Calculated properties

DFT-r2SCAN gives CdTaSbO6 (space group No. 163) a formation energy of -2.09 eV per atom.
r²SCAN+rVV10 gives Ho6FeBi2 (space group No. 189) a resistivity times mean free path along worst axis of 39.6 ×10⁻¹⁶ Ω m² and a spin polarisation of current of 27 %.
DFT-r2SCAN predicts that CsPd(SO4)2 (space group No. 2) has a magnetisation of 0.061 T.
DFT-r2SCAN gives CrMnFe6 (space group No. 166) a states at the Fermi level per eV per atom of its element (Cr 3d) of 0.70, a states at the Fermi level per eV per atom of its element (Mn 3d) of 0.91 and a states at the Fermi level per eV per atom of its element (Fe 3d) of 0.64.
DFT-HSE06 predicts that meridianiite-type MgCrO4·11H2O has a calculated least direct gap of 4.65 eV and a calculated band gap with spin-orbit coupling of 4.65 eV.
r²SCAN + spin-orbit coupling predicts that K2USnO6 (space group No. 225) has a valence split off energy of 0.018 eV, a valence spin splitting of 0.00 meV, a valence spin splitting coefficient α of 0.00 eV Å, a conduction spin splitting of 0.00 meV and a conduction spin splitting coefficient α of 0.00 eV Å.
r²SCAN + spin-orbit coupling predicts that Ca3GaAs3 (space group Cmce) has a valence split off energy of 0.27 eV, a valence spin splitting of 0.00 meV, a valence spin splitting coefficient α of 0.00 eV Å, a conduction spin splitting of 0.00 meV and a conduction spin splitting coefficient α of 0.00 eV Å.
DFT-r2SCAN gives ScMgRhIr (space group F-43m) an interband ε2 (3 eV) of 8.7 and an interband ε2 (5 eV) of 13.
r²SCAN+rVV10 gives RbK4CuO2Se (space group No. 123) a hole mass (in the ab plane) of 3.7 m_e and a hole mass (along c) of 21 m_e.
r²SCAN+rVV10 gives Cs4OF2 (space group No. 55) a formation energy of -2.18 eV per atom.
DFT-r2SCAN gives CuGa (space group No. 12) a colour CIELAB (L*) of 85, a colour CIELAB (a*) of 2, a colour CIELAB (b*) of -1 and a colour CIELAB (C*) of 2.
DFT-r2SCAN gives ScCo6Zn6 (space group Immm) an elastic constant (C44) of 27.2 GPa, an elastic constant (C55) of 31.5 GPa and an elastic constant (C66) of 70.0 GPa.
r²SCAN+rVV10 gives LiYCdBr6 (space group No. 163) a volume of 28.6 Å³ per atom.
r²SCAN+rVV10 gives Y5SbSe4 (space group No. 71) an electrons per atom (filled shells, Y 4d) of 2.2, an electrons per atom (filled shells, Sb 5s) of 1.4, a band centre from the Fermi level (filled shells, Sb 5s) of -10.25 eV, an electrons per atom (filled shells, Sb 5p) of 3.9, a band centre from the Fermi level (filled shells, Sb 5p) of -3.22 eV and an electrons per atom (filled shells, Se 4p) of 4.6.
DFT-r2SCAN gives WRhPd (space group No. 63) an interband ε2 (0.5 eV) of 50, an interband ε2 (0.75 eV) of 47, an interband ε2 (1 eV) of 41, an interband ε2 (1.25 eV) of 35, an interband ε2 (1.5 eV) of 32 and an interband ε2 (2 eV) of 32.
DFT-r2SCAN gives Mg4PdPt5 (space group Pmmm) a nearest neighbours (Mg–Pt) of 2.69 Å and a nearest neighbours (Pd–Pt) of 2.77 Å.